Simulation summary

Crystal	Symmetry	Case	Theory	Remark	Result
amorphous InGaZnO4	-	O atom (bonded to 1 In, 1 Ga and 2 Zn; 3.49 Å from the defect) at an O vacancy holding one H (charge -1; as H on metal; the missing O was bonded to 2 In and 1 Zn; nearest metals In at 2.0 Å, In at 2.1 Å, Zn at 2.4 Å, Ga at 2.8 Å and Ga at 2.9 Å)	HSE06 on r2SCAN geometries	such values missed their lab check; a learned potential made the glass; metals trap two of the electrons, and in HSE06 such forms are almost never as stable as charge +1	nuclear quadrupole coupling constant C_Q of ¹⁷O 1.68 MHz
amorphous HfO2 with 6.7 OH groups/nm²	-	surface Hf atom (bonded to 6 O, and to O of the adsorbate; 3.3 Å below the adsorbate-free surface's top heavy atom) beside intact adsorbed benzaldehyde, coverage 0.84 per nm²	r2SCAN ΔSCF on r2SCAN+rVV10 geometries	its lab check passed, but had no case like this; one small patch, and a learned potential made the glass; its calibration, in a metal, may not carry over; less sure for a transition metal in a compound	BE(Hf 4f7/2) relative to E_vac of the surface prior to adsorption (single-line experimental calibration) 20.80 eV
SiH2Cl2 adsorbed on Ru(0001), with a full layer of H in fcc hollows	-	coverage 0.99 per nm², intact	vdW-DF2	not checked against measurements	electronic adsorption energy ΔE_ads, exothermic negative -0.32 eV
180° domain wall on the (21-30) plane in wurtzite ZnS	-	an IDB* with a kink every 2½ cells, whose step moves those kinks, at +2% biaxial strain across the polar axis	LDA on r2SCAN+rVV10 geometries	not checked against measurements	domain wall energy 172.5 mJ/m²; domain-wall motion barrier per unit wall area 85.6 mJ/m²
Cl-terminated Si(001)-(2×1)	-	reaction GeH4(g) + Cl* → GeH3* + HCl(g) (exchange with a surface group; the two bonds swap partners) at a surface Ge atom next to Si, 2.36 nm² cell	transition-state theory on rev-vdW-DF2//r2SCAN+rVV10	not checked against measurements	decadic logarithm of the rate per available site in 1/s, from the gas phase over the barrier, at 1 Torr and 400 °C -6.8; decadic logarithm of the rate per available site in 1/s, from the gas phase over the barrier, at 1 Torr and 600 °C -4.5; decadic logarithm of the rate per available site in 1/s, from the gas phase over the barrier, at 1 Torr and 800 °C -3.0; decadic logarithm of the rate per available site in 1/s, from the gas phase over the barrier, at 1 Torr and 1000 °C -1.9
NH2/NH-terminated amorphous Si3N4 (4.3 NH2/nm², 4.3 NH/nm²)	-	reaction N-H* + MoO2Cl2 → N-MoO2Cl* + HCl at a full inhibitor layer of benzoic acid (bound by PhCOOH + NH2* → C7H5O2* + NH3; 4.3 per nm²), less one molecule per cell,, 1.16 nm² cell	optB88-vdW//r2SCAN+rVV10	not checked against measurements; its edge-sharing tetrahedra may be unusually reactive; one patch of a glass that a learned potential made; the slab has a lower form	reaction energy with the products still adsorbed, referenced to the separated reactants 0.18 eV; ΔEr for non-interacting reactants going to non-interacting products 0.07 eV
cyclo[CCH(O)CH2CH2CCHCH2CH](ads) + O(ads) → cyclo[CCH(O)CH2CH2CCHCHCH](ads) + OH(ads) on Rh(211)	-	-	rev-vdW-DF2	not checked against measurements	energy change of the surface reaction, each species adsorbed on its own -0.75 eV
titanium nitride (TiN)	Fm-3m, no. 225	interstitial O diffusion	r2SCAN + harmonic transition-state theory	not checked against measurements; most of the impurity would be trapped at vacancies, so a measured diffusivity would be lower	log₁₀[D(100 °C)/(m² s⁻¹)] -23.3; log₁₀[D(400 °C)/(m² s⁻¹)] -15.5; log₁₀[D(800 °C)/(m² s⁻¹)] -11.9; diffusion Ea (local Arrhenius slope, 400 °C) 1.29 eV; base-10 logarithm of the Arrhenius prefactor for diffusion in m²/s at 400 °C -5.8
α-cristobalite SiO2(101) with 4.9 single silanols per nm²	-	reaction O-H* + AlCl3 → O-AlCl2* + HCl (first ligand exchange), 1.63 nm² cell	transition-state theory on rev-vdW-DF2//r2SCAN+rVV10	r2SCAN+rVV10 missed its lab check on barriers; a lower path may exist	log₁₀ of the first-order rate constant for reaction from the adsorbed state, in s⁻¹, at 100 °C 4.1; log₁₀ of the first-order rate constant for reaction from the adsorbed state, in s⁻¹, at 200 °C 5.7; log₁₀ of the first-order rate constant for reaction from the adsorbed state, in s⁻¹, at 300 °C 6.8; log₁₀ of the first-order rate constant for reaction from the adsorbed state, in s⁻¹, at 400 °C 7.6
SiHOC(CH3)(CHC(CH3)(O))_ad → acac_ad + SiH_ad on RuSi(110) (CsCl prototype, Ru/Si termination)	-	acac: acetylacetonate	harmonic transition-state theory on r2SCAN+rVV10//rev-vdW-DF2	the same calculation in rev-vdW-DF2 missed its lab check on barriers; close to its periodic image, so may depend on the cell's size	log10 kf(200 °C) in s⁻¹ 2.1; log10 kf(300 °C) in s⁻¹ 4.0; log10 kf(400 °C) in s⁻¹ 5.3; log10 of the site-normalized backward rate constant in s⁻¹ at unit coverages, 300 °C 7.9
diamond cubic silicon	Fd-3m, no. 227	F_i	DD-RSH-CAM	a lower state may be missing; this method missed its lab check	q_max (stable charge states) 1 e; minimum stable charge state -1 e
amorphous Al2O3 with 7.2 OH groups/nm²	-	surface O atom (bonded to Al, and to P of the adsorbate; level with the adsorbate-free surface's top heavy atom) beside reacted PCl3 (split into Cl2P (on O) and HCl (with H from the slab, with no bond to the surface)), coverage 0.90 per nm²	r2SCAN on r2SCAN+rVV10 geometries	one small patch, and a learned potential made the glass; the surface is metastable, as it has a lower form; other products may be lower	net Bader charge of the oxygen atom in the ground state -1.55 e; Bader charge of O with the core hole (hole charge included) -0.90 e
Ir(cod) adsorbed on Ir(111)	-	cod: 1,5-cyclooctadiene	rev-vdW-DF2	this method missed its lab check	E_f [reference phases: Ir(s), CH4(g), H2(g)] 6.56 eV
cyclo[CH2CH2CH2CH2CH2] adsorbed on Si-terminated TaSi2(10-12)	-	-	rev-vdW-DF2	this method missed its lab check on binding energies	harmonic free energy of adsorption at 10 Pa and 200 °C 0.70 eV; harmonic free energy of adsorption at 10 Pa and 300 °C 0.92 eV; harmonic free energy of adsorption at 10 Pa and 400 °C 1.14 eV
the gas-phase dissociation CF2 → CF + F	-	-	CCSD(T)//ωB97X-D3(BJ)	not checked against measurements	BDE(0 K) 5.28 eV
electron-impact dissociative attachment of BOBr gas forming BBr and O⁻	-	-	r2SCAN-D4//ωB97X-D3(BJ)	not checked against measurements	thermodynamic energy threshold E_thr at 0 K 6.98 eV
amorphous Ta2O5 with 4.7 OH/nm²	-	tricarbonyl(trimethylenemethane)ruthenium adsorbed on a full inhibitor layer of trimethoxy(propyl)silane (bound by Si(nPr)(OMe)3 + H* → SiC5H13O2* + CH4O; 1.6 per nm²), 1.27 nm² cell	optB88-vdW//r2SCAN+rVV10	not checked against measurements; one patch of a glass that a learned potential made; the slab has a lower form	energy change on adsorption of the intact molecule (negative if bound) -0.89 eV
BeO (wurtzite), Zn content 4.17% of cation sites	-	stress-free, one quasi-random Be46Zn2O48 cell	r2SCAN+rVV10	-	volume per cation 14.01 Å³; axial ratio c/a 1.624; mean u parameter 0.3775
gaseous MgClBr⁺	-	doublet, cation of: bromochloromagnesium	ωB97X-D3(BJ)	-	harm. freq. (mode 1/3, ascending) 148 cm^-1; harm. freq. (mode 2/3, ascending) 326 cm^-1; harm. freq. (mode 3/3, ascending) 477 cm^-1
hydroxylated rutile SnO2(110), with 4.7 terminal OH and 4.7 bridging OH per nm²	-	band of the bend of OH bonded to Sn (6 modes per cell), 1.3 nm² cell	DFT (PBEsol)	not checked against measurements	IR band intensity per simulation cell (electric field along the surface normal) 160 km/mol
W–ligand bond cleavage in W(CH3C(CH2)(CH3)N)((CH3)3CN)* yielding W((CH3)3CN)* + CH3C(CH2)(CH3)N* on W(110)	-	-	harmonic transition-state theory on optB88-vdW//rev-vdW-DF2	the same calculation in rev-vdW-DF2 missed its lab check on barriers; a ligand is bound by another atom than usual	log10 kf(200 °C) in s⁻¹ 6.5; log10 kf(300 °C) in s⁻¹ 7.9; log10 kf(400 °C) in s⁻¹ 8.9
the aqueous reaction H3PO4 + Ta(O)(OH)2(OTa(O)(OH)2) → Ta(O)(OH)2(OP(O)(OH)2) + Ta(O)(OH)3	-	undissociated molecules at 1 mol/L in pure water, no explicit solvent	PBE0-D3(BJ)/SMD//B3LYP-D4	checked against only a few measurements	free energy of reaction ΔGr (T = 25 °C) 2.4 kJ mol⁻¹
3R-molybdenum disulfide	R3m, no. 160	Zn_Mo, in the growth that favours it most, with chemical potentials relative to the elements of -1.95 eV for Zn and -2.97 eV for Mo	r2SCAN+rVV10 with HSE06 band edges	not checked against measurements	defect formation energy ΔHD,q (q = +2, EF = EV) 4.88 eV; defect formation energy ΔHD,q (q = 0, EF = EV) 4.31 eV; defect formation energy ΔHD,q (q = -1, EF = EV) 4.64 eV; defect formation energy ΔHD,q (q = -2, EF = EV) 5.62 eV; defect formation energy at mid-gap 3.93 eV
AlN (wurtzite), Gd content 16.7% of cation sites	-	(0001) film at -3% biaxial strain, one quasi-random Al40Gd8N48 cell, single domain	r2SCAN+rVV10	this method missed its lab check	d33,f (clamped film, out-of-plane) 2.79 pm/V